PBEsol on r2SCAN+rVV10 geometries run on freestanding ZrO2 membrane with (110) faces and 12 cation layers, derived from the monoclinic P21/c polymorph, bare surfaces (remark: not checked against measurements) finished: specific surface energy (mean of both faces) = 1.4 J/m², total energy relative to the bulk m-phase (P21/c) = 275.6 meV per cation, absolute value of the vacuum-level discontinuity across the film = 0.00 eV
r2SCAN on r2SCAN+rVV10 geometries run on freestanding Hf0.5Zr0.5O2 membrane with (111) faces and 5 cation layers, derived from the monoclinic P21/c polymorph, alternating Hf and Zr planes, 6 H2O adsorbed per 49 Å² cell on each surface (remark: the same calculation in r2SCAN+rVV10 missed its lab check) finished: specific surface energy (mean of both faces, relative to the crystal and free H2O at 0 K) = -0.6 J/m², adsorption energy per H2O relative to the bare film (negative if favorable) = -1.041 eV
HSE06 on r2SCAN+rVV10 geometries run on a free-standing (111) film of 3 cation layers cut from cubic P-43m HfO2, bare, held to its symmetry (remark: not checked against measurements; keeps its phase only while its symmetry is held) finished: specific surface energy (mean of both faces) = 1.1 J/m², total energy relative to the bulk m-phase (P21/c) = 701.9 meV per cation, absolute value of the vacuum-level discontinuity across the film = 0.03 eV